Simulation summary

r2SCAN predicts that a neutral C vacancy in Zr2WC3 in C2/m has an E_f(VX) for the most electronegative element X of 0.30 eV and a net magnetic moment of the vacancy supercell relative to the pristine supercell of 0.00 μB.
TASK predicts that rhombohedral Sn3Ir5Ru3Ta8Li3Ge5 in R3m has a theoretical TASK lowest direct band gap minus fundamental band gap of 0.00 eV.
r²SCAN+U predicts that tetragonal MoCrO4 in I4_1md has an incompressibility of 227 GPa.
r2SCAN predicts that orthorhombic Nb8Ag5O24 in P222 has a mass per unit volume of 5.95 g cm⁻³, a formation energy ΔEcp relative to the most competing phases of 31 meV per atom, an atomization energy per atom of 5.83 eV/atom and a Fermi-level density of states of 0.15 per eV per atom.
derived from HSE06, and from the study of self-trapping (r²SCAN, with the carrier's self-interaction removed), with any spin-orbit correction predicts that clinoenstatite-type MgGeO3 has a theoretical Eg (incl. any SOC shift) − STH level depth of 2.55 eV.
r²SCAN+rVV10 predicts that Ag6BiSbS8 in P-42m has a total magnetic moment per atom of 0.00 μB per atom.
r2SCAN predicts that NaSr2AsF10 in Cmcm has a total magnetic moment per atom of 0.00 μB per atom.
r2SCAN gives tetragonal Zn7Cu4PtRh4Ge2 in P4/mmm a total magnetic moment per atom of 0.00 μB per atom.
r²SCAN+U+rVV10 gives triclinic Cs2Ni5Al2O14As2 in P-1 (remark: the magnetic order is undecided) a total magnetic moment per atom of 0.08 μB per atom.
r2SCAN predicts that monoclinic TaNdO4 in P2_1/c (remark: 4f levels left out) has a theoretical band gap of 4.12 eV.
HSE06 predicts that Pb5Zr2Ti3O15 in Pmm2 has a volume per atom of 13.8 A^3/atom.
PET-MAD gives the (100) surface of tetragonal PdNbTa10 in P4/mmm a MLIP molecular adsorption energy of H2O (MLIP-relaxed structures) of -0.91 eV.